formula & symmetry & functional & result & measured \\
\hline
NaBe6Br13 & R-3 & r2SCAN+rVV10 & calculated density 3.52 g cm⁻³; energy relative to competing phases 89 meV per atom; E$_{coh}$ 3.30 eV atom⁻¹ & - \\
ZrAl & Pbam & r2SCAN meta-GGA & calculated band gap 0.00 eV & ZrAl (Cmcm): band gap 0 eV (metallic, no gap) \\